With r2SCAN+D3(BJ), we obtain for MgThI₆ in P3̄1m a ΔE_f of -1.58 eV atom⁻¹.

Calculations on Ga₃AlBN₅ in R3m with DFT-HSE06 yield an effective mass of electrons of 0.28 m₀.

With DFT-HSE06, we obtain for WRu₂Ga in P4/mmm a V/N of 13.9 Å³ per atom.

Calculations on CuAsS in P3̄m1 (-2.4% (101̄0) biaxial strain) with DFT-HSE06 yield a lowest Γ-point phonon frequency excluding acoustic modes (imaginary reported as negative) of 50.14 1/cm.

With DFT-PBEsol, we obtain for LaZnGe₃ in I4̄m2 a ΔE_f of -0.34 eV atom⁻¹.

With DFT-HSE06, we obtain for PtNi₃Al₄ in Cmmm a Debye temperature from elastic constants of 363.7 K.

With DFT (LDA), we obtain for PtNi5Sn2 in I4/mmm a V/N of 12.8 Å³ per atom.

With PET-MAD-S 1.6 (machine-learned potential), we obtain for Ti₃N in R3̄c (remark: without LO-TO splitting) an ω_max(Γ) of 555 1/cm.

Calculations on Li4AgAu3Se4 in C2/m with DFT-PBEsol yield a V/N of 21.2 Å³ per atom.

With DFT-PBEsol, we obtain for Li₃InAg₂At₆ in P31m (remark: doubtful) an effective mass of electrons of 0.42 m₀.

With DFT-r2SCAN, we obtain for Pb2HfNbO6 in R3m a ΔE_f of -2.43 eV atom⁻¹.

Calculations on ordered Zr₀.₅Ti₀.₅Te₂ in P2/m (+1.8% shear deformation between [010] and [100]) with rVV10 yield an E_strained − E_unstrained of 0.479 meV/atom and a σ_shear of 0.287 GPa.

With DFT-HSE06, we obtain for La2O2Se in I4/mmm (+1% biaxial strain in the (001) plane, other dimensions held) a theoretical minimum direct band gap of 3.582 eV.

With DFT-PBEsol, we obtain for MgCdSn2P4 in I-4 a lowest Γ-point phonon frequency excluding acoustic modes (imaginary reported as negative) of 66.17 1/cm.

Calculations on Pb₃GeSn₂ in P3m1 with DFT-r2SCAN yield a ΔE_f of 0.16 eV atom⁻¹.

Calculations on rock-salt BaO (+0.5% (001) biaxial strain) with rigid-ion Morse (force field) yield a V/N of 21.0 Å³ per atom.